DFT results

formula; symmetry; theory; N(EF) with SOC [per eV per atom]
rhombohedral Rb3Pu3TaSe8; R-3m; r2SCAN+rVV10; 0.36
Ni2IrPdSi2; P4mm; r²SCAN; 0.36